Simulation summary

Al displaced from its lattice site in GaAs at +2.5% strain; PBEsol with the dimer method; E_a (return): 0.408 eV
Al displaced from its lattice site in InSb at +0.3% strain; VASP (LDA); E_a (return): 0.326 eV; relaxation volume of the pair: -15.0 Å3
Sn displaced from its lattice site in GaSb at −1.15% strain; PBEsol with the dimer method; E_a (return): 0.948 eV
Cd displaced from its lattice site in GaP at −2.2% strain; PBEsol with the dimer method; E_a (return): 0.441 eV
Tl displaced from its lattice site in GaSb at +0.3% strain; PBEsol with the dimer method; E_a (return): 0.569 eV
Al displaced from its lattice site in GaP at +1.9% strain; PBEsol with the dimer method; E_a (return): 0.491 eV
Zn displaced from its lattice site in GaAs at +0.3% strain; VASP (LDA); E_a (return): 0.213 eV; relaxation volume of the pair: -5.44 Å3
Zn knocked out of GaN at +0.8% strain; PBEsol with the dimer method; E_a (return): 0.590 eV